DFT results

| crystal | space group | system | method | density of states within about 0.4 eV of the Fermi level [states/eV per atom] |
|---|---|---|---|---|
| V₃Mo | Fm-3m | - | HSE12 | 1.046 |
| MoRh₄ | C2/m | point defect W(Mo), 1 in 6 | r2SCAN meta-GGA | 1.086 |